With r2SCAN, we obtain for Si substituting for O (Si_O) (5-fold site) in Sr2PbO4-type cadmium orthostannate (sublattice concentration 1/16) a substitution energy of 7.2 eV.

With r²SCAN+rVV10, we obtain for S substituting for F (S_F) (site 4 of 5) in sodium zirconium vanadium fluoride (NaZr2VF11) (space group C2/m, no. 12) (sublattice concentration 1/22) a substitution energy of 4.0 eV.

With SevenNet-l3i5 (machine-learned potential), we obtain for Ni substituting for Au (Ni_Au) (4-fold site) in barium gold germanide (BaAu3Ge) (space group C2/m, no. 12) (sublattice concentration 1/18) a substitution energy of 0.7 eV.

With TM, we obtain for Pb substituting for Mo (Pb_Mo) in 2H-molybdenum(IV) telluride (space group P6_3/mmc, no. 194) (sublattice concentration 1/8) (remark: doubtful: it includes the strain energy of another functional's geometry) a substitution energy of 3.6 eV.